Y2Pt5Ga4 [Pnnm], interstitial He by r2SCAN → M_tot(host cell + one He atom) − M_tot(host cell) 0.00 Bohr magnetons